Computed values

La2Rh3Si5 (space group Ibam, #72) (r2SCAN-optimized geometry with lattice parameters c < a < b) was studied in r2SCAN + Boltzmann transport with a constant mean free path (remark: not checked against measurements), where its relative resistivity change in a transverse magnetic field (orbital effect, averaged over three axes, B times mean free path of 100 T nm) equals 6.3 %, its relative resistivity change in a transverse magnetic field (orbital effect, averaged over three axes, B times mean free path of 1000 T nm) equals 120 %, its ordinary (orbital) longitudinal magnetoresistance averaged over three axes at a field–mean-free-path product of 100 T nm equals 3.2 % and its ordinary (orbital) longitudinal magnetoresistance averaged over three axes at a field–mean-free-path product of 1000 T nm equals 40 %. Within r2SCAN + Boltzmann transport with a constant mean free path, Hf2Pt3 (space group I4/mmm, #139) (r2SCAN-relaxed structure) (remark: not checked against measurements; the lattice has imaginary phonons at 295 K in one or more functionals) is found to have a relative resistivity change in a transverse magnetic field (orbital effect, averaged over three axes, B times mean free path of 100 T nm) of 1.1 %, a relative resistivity change in a transverse magnetic field (orbital effect, averaged over three axes, B times mean free path of 1000 T nm) of 36 %, an ordinary (orbital) longitudinal magnetoresistance averaged over three axes at a field–mean-free-path product of 100 T nm of 0.35 % and an ordinary (orbital) longitudinal magnetoresistance averaged over three axes at a field–mean-free-path product of 1000 T nm of 11 %.